First-principles data

* Y3Ni4Al2 (space group C2/m), (001) facet, Y-terminated, with Ni beneath: DFT (r2SCAN) displacement of surface yttrium atoms away from the middle of the slab 0.01 Å
* BiAlS3 (space group P21/c), (001) surface, ending in Bi over S and S: r²SCAN+rVV10 displacement of surface bismuth atoms away from the middle of the slab -0.13 Å
* Ruddlesden–Popper Sr4Ru3O10 (space group Cmce), (110) facet, terminated by O (out of RuO), with SrO2, Ru (out of RuO) and SrO2 beneath: DFT (r2SCAN) displacement of surface oxygen atoms away from the middle of the slab -0.08 Å
* NaTmS2 (space group R-3m), (0001) facet, terminated by half a plane of Na, with S beneath: DFT (r2SCAN) displacement of surface sodium atoms away from the middle of the slab -0.42 Å